Calculated properties

According to RPBE ΔSCF on r2SCAN+rVV10 geometries, a surface Mo atom (bonded to 10 Mo, and to Al of the adsorbate; 0.1 Å above the adsorbate-free surface's top heavy atom; one of 2 alike) beside intact adsorbed AlMe2Cl on clean Mo(110) (adsorbate coverage of 0.89 per nm²) (remark: its lab check passed, but had no case like this; at best metastable, as a reacted form is lower) has a binding energy of the Mo 3d5/2 photoemission line (zero at the Fermi level, calibrated using one measured line) of 227.74 eV and a Mo 3d5/2 CLS relative to the substrate component of -0.15 eV.